{"formula": "a-InGaZnO₄ model prepared by cooling at 270 K/ps", "case": "O atom (bonded to 1 In, 1 Ga and 1 Zn; to 1 Ga and 2 Zn without the defect; 2.88 Å from the defect) at interstitial H (charge -1; as H on metal; nearest metals Zn at 1.6 Å, In at 1.8 Å, Zn at 3.0 Å, Ga at 3.2 Å and In at 3.3 Å)", "xc": "r²SCAN", "remark": "not checked against measurements; a learned potential made the glass; usually not the lowest form at this charge; includes a lasting rearrangement of the glass; without the cell's charged background, about 0.2 eV higher per unit of positive charge; with the core hole its sign may differ", "initial-state O 1s binding-energy shift (relative to its element's mean in the defect-free film) [eV]": -0.63, "initial-state O 1s binding-energy shift (relative to the same atom without the defect) [eV]": 0.16}
{"formula": "amorphous phase of In-Ga-Zn-O with 1:3:6 cation stoichiometry", "case": "O atom (bonded to 1 In and 3 Zn; 3.49 Å from the defect) at an O vacancy (charge 0; the missing O was bonded to 2 Ga and 2 Zn; nearest metals Ga at 1.4 Å, Ga at 1.6 Å, Zn at 2.1 Å, Zn at 2.5 Å and Zn at 3.3 Å)", "xc": "r²SCAN", "remark": "not checked against measurements; a learned potential made the glass; with the core hole its sign may differ", "initial-state O 1s binding-energy shift (relative to its element's mean in the defect-free film) [eV]": -0.31, "initial-state O 1s binding-energy shift (relative to the same atom without the defect) [eV]": -0.09}
{"formula": "amorphous In2O3", "case": "O atom (bonded to 3 In; to 4 In without the defect; 2.73 Å from the defect) at interstitial H (charge -1; as a hydroxyl; nearest metals In at 2.6 Å, In at 2.7 Å, In at 2.8 Å, In at 2.9 Å and In at 3.0 Å)", "xc": "r²SCAN", "remark": "not checked against measurements; a learned potential made the glass; metals trap two of the electrons, and in HSE06 such forms are almost never as stable as charge +1; includes a lasting rearrangement of the glass; without the cell's charged background, about 0.2 eV higher per unit of positive charge; with the core hole its sign may differ", "initial-state O 1s binding-energy shift (relative to its element's mean in the defect-free film) [eV]": -0.25, "initial-state O 1s binding-energy shift (relative to the same atom without the defect) [eV]": -0.30}
{"formula": "amorphous phase of In-Ga-Zn-O with 2:1:2 cation stoichiometry", "case": "O atom (bonded to 2 In and 1 Zn; 3.31 Å from the defect) at interstitial H (charge -1; as a hydroxyl; nearest metals In at 2.6 Å, Zn at 2.7 Å, In at 2.7 Å, In at 2.7 Å and In at 2.8 Å)", "xc": "r²SCAN", "remark": "not checked against measurements; a learned potential made the glass; it may ionize in a larger cell; metals trap two of the electrons, and in HSE06 such forms are almost never as stable as charge +1; includes a lasting rearrangement of the glass; without the cell's charged background, about 0.2 eV higher per unit of positive charge; with the core hole its sign may differ", "initial-state O 1s binding-energy shift (relative to its element's mean in the defect-free film) [eV]": -0.23, "initial-state O 1s binding-energy shift (relative to the same atom without the defect) [eV]": 0.00}
{"formula": "amorphous phase of In-Ga-Zn-O with 1:2:1 cation stoichiometry", "case": "O atom (bonded to 1 In and 2 Ga; 2.70 Å from the defect) at an O vacancy holding two H (charge +2; as one H on metal and a hydroxyl; the missing O was bonded to 1 In, 2 Ga and 1 Zn; nearest metals Zn at 1.8 Å, In at 2.0 Å, Ga at 2.4 Å, Ga at 2.8 Å and Ga at 3.2 Å)", "xc": "r²SCAN", "remark": "not checked against measurements; a learned potential made the glass; includes a lasting rearrangement of the glass; without the cell's charged background, about 0.2 eV higher per unit of positive charge; with the core hole its sign may differ", "initial-state O 1s binding-energy shift (relative to its element's mean in the defect-free film) [eV]": 0.17, "initial-state O 1s binding-energy shift (relative to the same atom without the defect) [eV]": -0.01}
{"formula": "amorphous Ga-Zn oxide (Ga:Zn = 1:1)", "case": "O atom (bonded to 2 Ga and 2 Zn; 2.64 Å from the defect) at an O vacancy (charge +2; the missing O was bonded to 1 Ga and 3 Zn; nearest metals Ga at 2.5 Å, Zn at 2.6 Å, Zn at 2.7 Å, Zn at 2.8 Å and Ga at 3.6 Å)", "xc": "r²SCAN", "remark": "not checked against measurements; a learned potential made the glass; includes a lasting rearrangement of the glass; without the cell's charged background, about 0.2 eV higher per unit of positive charge; with the core hole its sign may differ", "initial-state O 1s binding-energy shift (relative to its element's mean in the defect-free film) [eV]": 0.60, "initial-state O 1s binding-energy shift (relative to the same atom without the defect) [eV]": 0.69}
{"formula": "amorphous phase of In-Ga-Zn-O with 1:3:2 cation stoichiometry", "case": "O atom (bonded to 3 Ga; 2.51 Å from the defect) at an O vacancy holding two H (charge 0; as two H on metals; the missing O was bonded to 2 Ga and 1 Zn; nearest metals Ga at 1.7 Å, Zn at 2.0 Å, Ga at 2.0 Å, Ga at 3.1 Å and In at 3.4 Å)", "xc": "r²SCAN", "remark": "not checked against measurements; a learned potential made the glass; with the core hole its sign may differ", "initial-state O 1s binding-energy shift (relative to its element's mean in the defect-free film) [eV]": 0.15, "initial-state O 1s binding-energy shift (relative to the same atom without the defect) [eV]": 0.16}
{"formula": "amorphous phase of In-Ga-Zn-O with 4:2:3 cation stoichiometry", "case": "O atom (bonded to 1 In, 1 Ga and 2 Zn; 3.77 Å from the defect) at interstitial H (charge +1; as a hydroxyl; nearest metals Zn at 2.3 Å, Zn at 2.4 Å, Zn at 2.4 Å, In at 2.5 Å and Ga at 3.0 Å)", "xc": "r²SCAN", "remark": "not checked against measurements; a learned potential made the glass; without the cell's charged background, about 0.2 eV higher per unit of positive charge; with the core hole its sign may differ", "initial-state O 1s binding-energy shift (relative to its element's mean in the defect-free film) [eV]": 1.02, "initial-state O 1s binding-energy shift (relative to the same atom without the defect) [eV]": 0.14}
{"formula": "amorphous phase of In-Ga-Zn-O with 2:1:3 cation stoichiometry", "case": "O atom (bonded to 3 In; to 4 In without the defect; 3.79 Å from the defect) at interstitial H (charge -1; as a hydroxyl; nearest metals Ga at 2.4 Å, Zn at 2.5 Å, Zn at 2.5 Å, In at 2.5 Å and Zn at 2.6 Å)", "xc": "r²SCAN", "remark": "not checked against measurements; a learned potential made the glass; it may ionize in a larger cell; metals trap two of the electrons, and in HSE06 such forms are almost never as stable as charge +1; includes a lasting rearrangement of the glass; without the cell's charged background, about 0.2 eV higher per unit of positive charge; with the core hole its sign may differ", "initial-state O 1s binding-energy shift (relative to its element's mean in the defect-free film) [eV]": -0.21, "initial-state O 1s binding-energy shift (relative to the same atom without the defect) [eV]": -0.38}
{"formula": "amorphous phase of In-Ga-Zn-O with 1:1:2 cation stoichiometry", "case": "O atom (bonded to 3 In and 1 Zn; to 2 In and 1 Zn without the defect; 3.44 Å from the defect) at interstitial H (charge +1; as a hydroxyl; nearest metals Zn at 2.6 Å, In at 2.6 Å, In at 2.8 Å, Zn at 2.8 Å and Ga at 3.0 Å)", "xc": "r²SCAN", "remark": "not checked against measurements; a learned potential made the glass; without the cell's charged background, about 0.2 eV higher per unit of positive charge; with the core hole its sign may differ", "initial-state O 1s binding-energy shift (relative to its element's mean in the defect-free film) [eV]": -0.14, "initial-state O 1s binding-energy shift (relative to the same atom without the defect) [eV]": 0.15}
{"formula": "amorphous In-Ga-Zn oxide (In:Ga:Zn = 1:1:4)", "case": "O atom (bonded to 1 Ga and 3 Zn; to 1 Ga and 2 Zn without the defect; 2.76 Å from the defect) at an O vacancy holding two H (charge +2; as one H on metal and a hydroxyl; the missing O was bonded to 2 Ga and 1 Zn; nearest metals Ga at 1.8 Å, Zn at 1.9 Å, Ga at 2.0 Å, Ga at 3.2 Å and Ga at 3.4 Å)", "xc": "r²SCAN", "remark": "not checked against measurements; a learned potential made the glass; without the cell's charged background, about 0.2 eV higher per unit of positive charge; with the core hole its sign may differ", "initial-state O 1s binding-energy shift (relative to its element's mean in the defect-free film) [eV]": 0.36, "initial-state O 1s binding-energy shift (relative to the same atom without the defect) [eV]": 0.62}
{"formula": "amorphous phase of In-Ga-Zn-O with 2:1:1 cation stoichiometry", "case": "O atom (bonded to 2 In and 1 Zn; to 2 In and 2 Zn without the defect; 3.30 Å from the defect) at an O vacancy holding one H (charge -1; as H on metal; the missing O was bonded to 4 In; nearest metals In at 1.9 Å, In at 2.4 Å, In at 2.7 Å, In at 2.9 Å and In at 3.5 Å)", "xc": "r²SCAN", "remark": "not checked against measurements; a learned potential made the glass; it may ionize in a larger cell; metals trap two of the electrons, and in HSE06 such forms are almost never as stable as charge +1; without the cell's charged background, about 0.2 eV higher per unit of positive charge; with the core hole its sign may differ", "initial-state O 1s binding-energy shift (relative to its element's mean in the defect-free film) [eV]": -0.15, "initial-state O 1s binding-energy shift (relative to the same atom without the defect) [eV]": -0.34}
{"formula": "amorphous phase of In-Ga-Zn-O with 1:4:1 cation stoichiometry", "case": "O atom (bonded to 2 In and 2 Ga; to 1 In and 2 Ga without the defect; 2.44 Å from the defect) at interstitial H (charge -1; as H on metal; nearest metals Ga at 1.6 Å, Ga at 2.2 Å, Ga at 3.2 Å, Ga at 3.3 Å and In at 3.4 Å)", "xc": "r²SCAN", "remark": "not checked against measurements; a learned potential made the glass; usually not the lowest form at this charge; includes a lasting rearrangement of the glass; without the cell's charged background, about 0.2 eV higher per unit of positive charge; with the core hole its sign may differ", "initial-state O 1s binding-energy shift (relative to its element's mean in the defect-free film) [eV]": -0.23, "initial-state O 1s binding-energy shift (relative to the same atom without the defect) [eV]": 0.00}
{"formula": "amorphous phase of In-Ga-Zn-O with 3:1:2 cation stoichiometry", "case": "O atom (bonded to 2 In, 1 Ga and 1 Zn; 2.96 Å from the defect) at an O vacancy holding two H (charge +2; as one H on metal and a hydroxyl; the missing O was bonded to 4 In; nearest metals In at 2.0 Å, In at 2.2 Å, In at 2.3 Å, In at 2.5 Å and Ga at 3.5 Å)", "xc": "r²SCAN", "remark": "not checked against measurements; a learned potential made the glass; includes a lasting rearrangement of the glass; without the cell's charged background, about 0.2 eV higher per unit of positive charge; with the core hole its sign may differ", "initial-state O 1s binding-energy shift (relative to its element's mean in the defect-free film) [eV]": 0.33, "initial-state O 1s binding-energy shift (relative to the same atom without the defect) [eV]": 0.09}
{"formula": "amorphous phase of In-Ga-Zn-O with 2:3:1 cation stoichiometry", "case": "O atom (bonded to 2 In, 1 Ga and 1 Zn; 2.92 Å from the defect) at interstitial H (charge -1; as a hydroxyl; nearest metals Zn at 2.4 Å, In at 2.5 Å, In at 2.5 Å, In at 2.6 Å and In at 2.9 Å)", "xc": "r²SCAN", "remark": "not checked against measurements; a learned potential made the glass; metals trap two of the electrons, and in HSE06 such forms are almost never as stable as charge +1; includes a lasting rearrangement of the glass; without the cell's charged background, about 0.2 eV higher per unit of positive charge; with the core hole its sign may differ", "initial-state O 1s binding-energy shift (relative to its element's mean in the defect-free film) [eV]": -0.11, "initial-state O 1s binding-energy shift (relative to the same atom without the defect) [eV]": -0.05}
{"formula": "amorphous phase of In-Ga-Zn-O with 5:1:3 cation stoichiometry", "case": "O atom (bonded to 2 In and 2 Zn; 2.77 Å from the defect) at an O vacancy (charge +2; the missing O was bonded to 3 In and 1 Ga; nearest metals In at 2.3 Å, In at 2.3 Å, Ga at 2.5 Å, In at 2.6 Å and In at 3.4 Å)", "xc": "r²SCAN", "remark": "not checked against measurements; a learned potential made the glass; without the cell's charged background, about 0.2 eV higher per unit of positive charge; with the core hole its sign may differ", "initial-state O 1s binding-energy shift (relative to its element's mean in the defect-free film) [eV]": 0.29, "initial-state O 1s binding-energy shift (relative to the same atom without the defect) [eV]": 0.28}